vdW-DF-cx gives the (11-20) surface of Li2BiNbO6 (space group R-3) (10.3 Å film) an electron affinity χ of 6.18 eV.